DFT results

monoclinic HfO2, Y_{Hf}-Y_{Hf} complex, charge -1, spin 1/2, about C1 symmetry, nucleus: Y with 7 O at 2.17 to 2.34 Å, part of the defect, 2.33 Å from the atom with the most spin / DD-PBE0 on HSE06 geometries (remark: a lower, rearranged state exists) / N↑ − N↓ in the atom's Voronoi cell: -0.005 electrons